Simulation summary

formula & space group & case & theory & result \\
\hline
Zr2Cr3Si & P63/mmc & - & r2SCAN+rVV10 & density of states within about 0.4 eV of the Fermi energy 0.861 states/eV per atom \\
Hf5Zr3N2 & C2/c & neutral Zr vacancy (13-fold site), 40-atom cell & mBEEF & density of states within about 0.4 eV of the Fermi energy 0.855 states/eV per atom \\
Ca2Rh4InSb3 & C222 & Pb_Sb (4-fold site), substitution level 1/9 & DFT (PBEsol) & density of states within about 0.4 eV of the Fermi energy 0.590 states/eV per atom \\
Zr6AuSn & Pm-3 & - & HSE06 hybrid DFT & density of states within about 0.4 eV of the Fermi energy 0.621 states/eV per atom \\
Nb5V3C3N5 & P3m1 & Hf substituting for Nb (site 1 of 5), 5% Hf & r2SCAN meta-GGA & density of states within about 0.4 eV of the Fermi energy 0.514 states/eV per atom \\
Ir3RhIn4 & I4/mmm & neutral Ir-on-In antisite, 32-atom cell & HSEsol & density of states within about 0.4 eV of the Fermi energy 0.400 states/eV per atom \\
TaSnS2Se2 & P-1 & - & r2SCAN+D3(BJ) & density of states within about 0.4 eV of the Fermi energy 0.314 states/eV per atom \\
Ag2CuSn & P4/mmm & Pd substituting for Cu, 1 in 8 & r2SCAN meta-GGA & density of states within about 0.4 eV of the Fermi energy 0.292 states/eV per atom \\
AgCo3IrAl3 & P4mm & - & DFT (PBEsol) & density of states within about 0.4 eV of the Fermi energy 0.899 states/eV per atom; DOS spin polarization near EF -38.38 %; largest on-site spin moment 1.623 Bohr magnetons \\
TaNb4Ga3 & I4/mcm & - & DFT (PBEsol) & density of states within about 0.4 eV of the Fermi energy 0.678 states/eV per atom \\
YGaAl2 & P4/mmm & Tl_Al, substitution level 1/16 & r2SCAN meta-GGA & density of states within about 0.4 eV of the Fermi energy 0.330 states/eV per atom \\
Pd9AuIn2 & P4/mmm & neutral Vac_In, supercell of 24 atoms & SCAN+rVV10 & density of states within about 0.4 eV of the Fermi energy 0.909 states/eV per atom \\